Simulation summary

Task: estimate the HISS result for CaRhSi(100) [P4/nmm] (film thickness 14.3 Å).
Answer: workfunction 3.56 eV

Task: estimate the N12 result for CoWP2 [P63/mmc].
Answer: mean atomic volume 12.6 Å³ per atom

Task: estimate the r2SCAN meta-GGA result for S on the O site (S(O)) (next to 2 H and 1 Se) in CaH4SeO6 [C2/c] (1-in-12 replacement).
Answer: volume change per atom 3.359 %

Task: estimate the DFT (PBEsol) result for TaNbWMo3 [P21/m].
Answer: θD from elastic constants 389.7 K

Q: What does r²SCAN+rVV10 give for substitutional Mn (Mn(Cu)) in copper (Cu) (12.5% Mn doping)?
A: The electronic density of states near the Fermi level (within about 0.4 eV) is 0.330 states/eV per atom, the spin polarization ratio near the Fermi energy is -12.92 %, the M_tot per cell is 4.171 μ_B and the max. atomic spin moment ms is 3.955 μ_B.

Task: estimate the DFT (PBEsol) result for Re on the Pd site (Re(Pd)) in CdI2-type palladium ditelluride (1-in-9 replacement).
Answer: cell length a 4.018 Å, c-axis lattice parameter 5.136 Å, avg. dopant–NN distance (6 neighbors) 2.634 Å and volume change per atom 0.566 %

Q: What does vdW-DF3-opt2 give for Au3CuIn(110) [P21/c] (film thickness 8.7 Å)?
A: The workfunction is 4.93 eV.

Q: What does r²SCAN+SOC give for Y2InP(11-20) [R-3m] (film thickness 3.9 Å)?
A: The calculated VBM–CBM gap is 0.00 eV.

Q: What does DFT (PBEsol) give for a neutral In vacancy (V(In)) in Ti6InBi [Pm-3] (pure-element reservoirs, 32-atom supercell)?
A: The energy of formation is 3.89 eV.

Task: estimate the SOGGA11 result for chalcopyrite zinc germanium diarsenide.
Answer: enthalpy of formation -0.08 eV per atom
Experiment gives ZnGeAs2 (I-42d) a formation enthalpy of -73.2 kJ/mol.

Q: What does r2SCAN meta-GGA give for Y on the Lu site (Y(Lu)) in CsLuTe2 [P63/mmc] (1-in-8 replacement)?
A: The cell length a is 4.471 Å, the c-axis lattice parameter is 17.78 Å, the avg. dopant–NN distance (6 neighbors) is 3.106 Å and the volume change per atom is 0.479 %.

Q: What does BEEF-vdW give for Ni2AuSn4(11-20) [R-3m] (film thickness 10.5 Å)?
A: The workfunction is 4.63 eV.

Q: What does DFT-LDA give for neutral antisite Pt on the Br sublattice (Pt(Br)) in Cs2PtCl2Br2 [Pmm2] (pure-element reservoirs, 28-atom supercell) (remark: doubtful: it includes the strain energy of another functional's geometry)?
A: The energy of formation is 5.76 eV.

Q: What does HSE06 hybrid DFT give for Si substituting for As in B3As2Sb [I-4m2] (1 in 10)?
A: The calculated maximum bandgap in the neighbourhood of the Fermi energy is 1.308 eV and the calculated energy separation between the highest filled and lowest empty states is 0.000 eV.

Task: estimate the HSE06 hybrid DFT result for the (001) surface of sodium trifluorocuprate (NaCuF3) [Pnma] (film thickness 5.4 Å).
Answer: IP 7.94 eV

Task: estimate the r2SCAN meta-GGA result for HfMoSb [I4/mmm].
Answer: electronic density of states near the Fermi level (within about 0.4 eV) 0.284 states/eV per atom